Calculated properties

Compound	System	Method	Remark	Energy of the segregated solute minus that of the solute on a substitutional site in bulk CuAl2 [eV]
Ag_Al at the (112)[1-10] symmetric tilt grain boundary in θ-CuAl2	substituting for Al 1.1 Å from the boundary plane, one solute atom per 0.83 nm²	r²SCAN	not checked against measurements	-0.48